First-principles data

| Crystal | Symmetry | System | Functional | Remark | Result |
|---|---|---|---|---|---|
| clean Mo(110) surface | - | band of the C-H stretch of CH bonded to two C and two Mo (4 modes per cell) at the reacting site before the step C5H5* → C5H4* + H* (earlier: Cp is adsorbed alone), cell area 1.1 nm² | rev-vdW-DF2 | - | ⟨d⟩ of the stretching bonds 1.096 Å |
| gallium zinc oxide (amorphous, 5 Ga per 1 Zn) | - | Zn atom (bonded to 4 O; 3.94 Å from the defect) at interstitial H (charge -1; as a hydroxyl; nearest metals Ga at 2.4 Å, Ga at 2.5 Å, Ga at 2.9 Å, Ga at 3.0 Å and Ga at 3.2 Å) | DFT (r2SCAN) | not checked against measurements; a learned potential made the glass; metals trap two of the electrons; includes a lasting rearrangement of the glass; without the cell's charged background, about 0.2 eV higher per unit of positive charge; with the core hole its sign may differ | initial-state ΔBE(Zn 1s) vs. the Zn mean in the defect-free film 0.03 eV; ΔE_B(Zn 1s, initial state) with respect to the same site in the defect-free cell -0.11 eV |
| gas-phase proton-transfer reaction SiH₃N(CH₃)₂ + PH₃ → PH₂SiH₃ + HN(CH₃)₂ | - | - | CCSD(T)//ωB97X-D3(BJ) | the same calculation in ωB97M-V missed its lab check on activation energies | Δ‡H at 298 K (singlet PES, referenced to separated reactants) 130.9 kJ/mol |
| amorphous In-Ga oxide (In:Ga = 3:1) | - | O atom (bonded to 2 In and 1 Ga at 1.89 to 2.19 Å), defect-free, quenched sample 8 | r2SCAN with semicore states | such values missed their lab check; a learned potential made the glass | ¹⁷O quadrupolar coupling constant C_Q 3.29 MHz |
| homogeneous gas reaction in which WBr₅ and SiH₂Cl₂ swap ligands to yield WBr₄Cl and SiH₂BrCl | - | - | transition-state theory with Eckart tunneling on r2SCAN-D4//ωB97X-D3(BJ) | not checked against measurements; strong spin-orbit coupling is left out | log₁₀ of the second-order rate constant (cm³ molecule⁻¹ s⁻¹) in the infinite-pressure limit at 100 °C -24.9; log₁₀ of the second-order rate constant (cm³ molecule⁻¹ s⁻¹) in the infinite-pressure limit at 200 °C -23.0; log₁₀ of the second-order rate constant (cm³ molecule⁻¹ s⁻¹) in the infinite-pressure limit at 300 °C -21.7; log₁₀ of the second-order rate constant (cm³ molecule⁻¹ s⁻¹) in the infinite-pressure limit at 400 °C -20.7 |
| bare RuO2(110) | - | ordered monolayer of the sulfonic acid C6H6O3S (R-SO3H → RSO3* + H*, R = phenyl, H* on a surface anion), 2.55 molecules per nm², 1 per cell | rev-vdW-DF2 | this kind of calculation missed its lab check; r2SCAN+rVV10's magnetism here may be an artefact; such tilts were far too large; without spin, though the layer may be magnetic | inclination of the molecular tails to the surface normal 55 ° |
| amorphous In-Ga-Zn oxide (In:Ga:Zn = 3:2:1) | - | In atom (with a share of the trapped electrons; neighbours O at 2.18, 2.19 and 2.36 Å; nearest metal Zn at 3.01 Å; 2.35 Å from the defect) at an O vacancy holding one H (charge -1; as H on metal; the missing O was bonded to 4 In; nearest metals In at 1.9 Å, In at 2.1 Å, In at 2.4 Å, In at 2.9 Å and Ga at 3.5 Å) | DFT (r2SCAN) | a learned potential made the glass; it may ionize in a larger cell; metals trap two of the electrons, and in HSE06 such forms are almost never as stable as charge +1 | number of s electrons gained within the atom's sphere on introducing the defect 0.34 |
| wurtzite AlN | P63mc | B on Al's site next to S on N's site, charge -1, atom: Al with 3 N at 1.86 to 1.87 Å and 1 S at 2.17 Å, 2.2 Å from the defect | HSE06 ΔSCF on r2SCAN geometries | such values missed their lab check, which had only other elements | ΔE_B(Al 2p) relative to the perfect crystal -0.43 eV |